First-principles data

formula & space group & system & functional & remark & result \\
\hline
rhombohedral MoW$_3$Se$_{12}$ & R$\bar{3}$ & - & r²SCAN & - & density 7.433 g/cm³; mean distance to the nearest neighbour 2.479 Å; lattice constant a 12.63 Å; lattice constant c 7.740 Å; mean distance from W to its 6 nearest neighbours 2.482 Å; mean distance from Mo to its 6 nearest neighbours 2.488 Å \\
trigonal In$_2$Te & P$\bar{3}$m1 & - & GGA-PBEsol & without LO-TO splitting & highest zone-center phonon 114 cm-1 \\
monoclinic YClI$_2$ & C2/m & - & PET-OMat-S+D3(BJ) (machine-learned potential) & - & shear modulus (Hill average) 4.93 GPa; Young's modulus (Hill average) 12.76 GPa; highest zone-centre vibration of the computed cell 251.4 cm⁻¹; Poisson's ratio (Hill average) 0.295 \\
Y4SiGeS2 & I-4m2 & - & GGA-PBEsol & - & volume 22 Å³/atom \\
orthorhombic W$_2$IrNi & Pmm2 & - & SOGGA11 & - & theoretical band gap 0.0 eV \\
Zr4Bi3AsSe4 & Cm & - & PET-OMAD-S (machine-learned potential) & - & bulk modulus 73 GPa \\
orthorhombic ZrNbSi & Ima2 & with the lattice vectors of ZrWSi & r²SCAN & - & electron-phonon coupling constant λ 0.357; electrons' mean free path at 300 K 6.163 nm \\
tetragonal CoSn$_2$ & I4/mcm & - & PBEsol+DMFT & - & largest lasting moment of a d shell in the paramagnet 0.156 μB; largest instantaneous moment of a d shell 1.386 μB; mass enhancement of the quasiparticles 1.344 \\
In2Ga2SSe3 & Cm & - & r²SCAN+D3(BJ) & - & volume 26 Å³/atom \\
tetragonal YScV$_2$O$_8$ & I$\bar{4}$ & - & r²SCAN+D3(BJ)-ATM & - & formation energy -3.2 eV/atom \\
tetragonal PtNiCu$_2$ & P4/mmm & - & HSE06 & doubtful: it includes the strain energy of another functional's geometry & formation energy -0.1 eV/atom \\
monoclinic CoFBr & P2$_1$/m & - & BEEF-vdW & - & theoretical band gap 0.5 eV \\
MgZnSe2 & R3m & +1.5% biaxial strain in the (0001) plane & r²SCAN & - & lattice constant a 4.161 Å; lattice constant c 19.95 Å; density 4.125 g/cm³; mean distance to the nearest neighbour 2.495 Å; shortest distance from Mg to its first shell of neighbours 2.550 Å; longest distance from Mg to its first shell of neighbours 2.579 Å \\
Al2Te2BrI & P1 & - & rVV10 & - & lattice constant a 4.129 Å; lattice constant b 6.625 Å; lattice constant c 8.142 Å; density 3.992 g/cm³; mean distance to the nearest neighbour 2.508 Å; mean distance from Br to its nearest neighbour 2.305 Å \\
cubic Sr$_3$InO & Pm$\bar{3}$m & - & AM05 & - & lowest optical phonon at the zone centre (negative if imaginary) 83.76 cm⁻¹ \\
rhombohedral MnCaSe$_2$ & R$\bar{3}$m & - & LDA & not the ground state & largest spin moment on one atom 4.671 μB \\